## tetragonal PtLaGe(101) [I4$_{1}$md, No. 109], terminated by half a layer of La over Pt and, on the other side, terminated by half a layer of La over La and Ge
r2SCAN meta-GGA results
average surface energy: 1.28 J/m^2
directionally averaged mean tensile surface stress f: 0.4 N/m